DFT results

polar Pca2_1 Hf0.5Zr0.5O2(001) slab between the Hf faces of two HfN(111) electrodes shorted together, 8 cation planes thick, ordered alloy, rock-salt HfN strained to fit the film, abrupt single-domain model, polarization counted from cubic fluorite, polarized from bottom to top, with one O moved from the film's outermost layer into the electrode at the top interface, one per 79 Å², neutral cell by r2SCAN+rVV10 (remark: not checked against measurements; the electrode is strained by up to 5.3%; the film became distorted at an interface) => number of electrons that the defect gives the bottom electrode's own atoms (Bader) -0.22, number of electrons that the defect gives the top electrode's own atoms (Bader) -1.10, Bader charge of the moved O -1.21 e, depth of the moved O past the electrode's first metal plane 2.09 Å